Al2Cd in #139 by rev-vdW-DF2 (remark: doubtful) => D(E) averaged from about 0.2 eV below to about 0.2 eV above E_F 0.369 states/eV per atom
CaZn2Sb2 in P-3m1, at 2 GPa by SCAN (remark: doubtful) => D(E) averaged from about 0.2 eV below to about 0.2 eV above E_F 0.032 states/eV per atom
ZrNiSi2 in #31, -1.5% biaxial strain in the (010) plane, other dimensions held by PBEsol => D(E) averaged from about 0.2 eV below to about 0.2 eV above E_F 0.287 states/eV per atom, strain energy 8.261 meV/atom, average in-plane stress (σ_xx + σ_yy)/2 (tensile > 0) -6.368 GPa
Ga2SSe2 in P3m1, at 3 GPa by PBE+D3 => D(E) averaged from about 0.2 eV below to about 0.2 eV above E_F 0.262 states/eV per atom
ScVH2 in Pmmm by PBEsol => D(E) averaged from about 0.2 eV below to about 0.2 eV above E_F 0.556 states/eV per atom, mean carrier speed at the Fermi energy 2.573 10⁵ m/s
BaTi2HfO6 in #123, at 16 GPa by PBEsol => D(E) averaged from about 0.2 eV below to about 0.2 eV above E_F 0.423 states/eV per atom
CsCl-type MgY by PBEsol => D(E) averaged from about 0.2 eV below to about 0.2 eV above E_F 1.247 states/eV per atom, mean carrier speed at the Fermi energy 2.860 10⁵ m/s
Hf4TiC2N3 in R3m, -1.5% uniaxial strain along [0001] by PBEsol => D(E) averaged from about 0.2 eV below to about 0.2 eV above E_F 0.246 states/eV per atom, strain energy 3.431 meV/atom, stress along the uniaxial loading direction (positive for tension) -6.452 GPa
CoPt2RuSi4 in #6, at 6 GPa by LDA (VWN) => D(E) averaged from about 0.2 eV below to about 0.2 eV above E_F 0.296 states/eV per atom, maximum local spin moment 0.000 Bohr magnetons
FeCo2NiB2 in #8, +2% biaxial strain in the (001) plane by PBE => D(E) averaged from about 0.2 eV below to about 0.2 eV above E_F 0.998 states/eV per atom, spin polarisation of the electronic states near the Fermi level -52.61 %, maximum local spin moment 2.094 Bohr magnetons, strain energy 6.018 meV/atom, average in-plane stress (σ_xx + σ_yy)/2 (tensile > 0) 6.142 GPa
rock-salt gadolinium monobismuthide, -1.6% biaxial strain in the (111) plane by PBEsol (remark: doubtful: the average over energy may be far from the value at the Fermi level itself, and can even change the other way) => D(E) averaged from about 0.2 eV below to about 0.2 eV above E_F 0.183 states/eV per atom, mean carrier speed at the Fermi energy 4.540 10⁵ m/s, spin polarisation of the electronic states near the Fermi level -2.49 %
HfWN2 in #187, +3% biaxial strain in the (0001) plane by PBE => D(E) averaged from about 0.2 eV below to about 0.2 eV above E_F 0.379 states/eV per atom, mean carrier speed at the Fermi energy 3.073 10⁵ m/s